monoclinic ordered YGa1.5Al0.5 (No. 8) by r2SCAN meta-GGA -> unscreened plasma energy of free electrons 3.92 eV, least unscreened plasma energy over polarisations 3.58 eV, lowest plasmon 14.30 eV, sunlight absorbed by an opaque piece 44 %, daylight through a 10 nm film 20 %, width of hyperbolic range 0.00 eV
triclinic AlHg2TlCl4 (No. 1) by r²SCAN+rVV10 -> electrons per atom (filled shells, Tl 6s) 2.0, band centre from the valence band top (filled shells, Tl 6s) -5.07 eV, electrons per atom (filled shells, Tl 6p) 0.9, electrons per atom (filled shells, Hg 5d) 10, band centre from the valence band top (filled shells, Hg 5d) -5.67 eV, electrons per atom (filled shells, Al 3p) 1.5